{"formula": "Fe-Pt-Au compound Fe2Pt9Au", "sg": "#123", "case": "Al replacing Pt (AlPt) (site 3 of 4), on 1 of 36 sublattice sites", "xc": "PET-OMat-S (machine-learned potential)", "substitution energy E_sub [eV]": -2.1}
{"formula": "hafnium nickel silicide (HfNi2Si2)", "sg": "#139", "case": "Mo replacing Ni (MoNi), on 1 of 10 sublattice sites", "xc": "MACE-MPA-0 (machine-learned potential)", "substitution energy E_sub [eV]": 1.7}
{"formula": "Ti3TaC2N2", "sg": "R-3m", "case": "Nb substituting for Ta, 1 in 4", "xc": "PBEsol", "substitution energy E_sub [eV]": 0.2}
{"formula": "IrGe4", "sg": "P3121", "case": "Pt substituting for Ir, 1 in 6", "xc": "HSE06", "substitution energy E_sub [eV]": 0.1}
{"formula": "hexagonal Ga3Pu", "case": "Zn replacing Ga (ZnGa), on 1 of 18 sublattice sites", "xc": "HSE06", "remark": "not the ground state; doubtful: it includes the strain energy of another functional's geometry", "substitution energy E_sub [eV]": 0.1}
{"formula": "B6PAs3Sb2", "sg": "P3m1", "case": "Se substituting for As (site 1 of 3), 1 in 12", "xc": "r2SCAN", "substitution energy E_sub [eV]": 1.8}
{"formula": "zirconium tungsten oxide (ZrW2O8)", "sg": "#31", "case": "F replacing O (FO) (site 4 of 6), on 1 of 32 sublattice sites", "xc": "r2SCAN", "substitution energy E_sub [eV]": 0.0}
{"formula": "KLaS4Si", "sg": "#4", "case": "Ca replacing K (CaK), on 1 of 4 sublattice sites", "xc": "HSE06", "remark": "doubtful: it includes the strain energy of another functional's geometry", "substitution energy E_sub [eV]": 1.0}
{"formula": "lanthanum platinum germanide (La2Pt2Ge3)", "sg": "#11", "case": "Ga replacing Ge (GaGe) (3-fold site), on 1 of 12 sublattice sites", "xc": "r2SCAN", "substitution energy E_sub [eV]": 0.1}
{"formula": "L10 IrNb", "case": "Li replacing Nb (LiNb), on 1 of 16 sublattice sites", "xc": "HSE06", "substitution energy E_sub [eV]": 0.9}
{"formula": "tin telluride (Sn3Te)", "sg": "#123", "case": "Pb replacing Sn (PbSn) (next to 4 Sn and 2 Te), on 1 of 24 sublattice sites", "xc": "HSE06", "substitution energy E_sub [eV]": 0.0}
{"formula": "Y-Au-Zn-Ga compound Y2Au4ZnGa3", "sg": "#21", "case": "Ni replacing Au (NiAu) (site 2 of 3), on 1 of 12 sublattice sites", "xc": "HSE06", "substitution energy E_sub [eV]": 0.2}
{"formula": "ScAsTe", "sg": "P4/nmm", "case": "P substituting for As, 1 in 8", "xc": "r²SCAN+SOC", "substitution energy E_sub [eV]": 0.1}
{"formula": "Ag2CuSbSe4", "sg": "I-42m", "case": "Li substituting for Ag, 1 in 8", "xc": "HSE06", "remark": "doubtful: it includes the strain energy of another functional's geometry", "substitution energy E_sub [eV]": -1.8}
{"formula": "D03 Fe3Ge", "case": "Sn replacing Fe (SnFe) (next to 4 Fe and 4 Ge), on 1 of 24 sublattice sites", "xc": "PBEsol", "substitution energy E_sub [eV]": 3.0}
{"formula": "MgLa2CoC", "sg": "P4/mmm", "case": "Al substituting for Co, 1 in 6", "xc": "HSE06", "substitution energy E_sub [eV]": -0.7}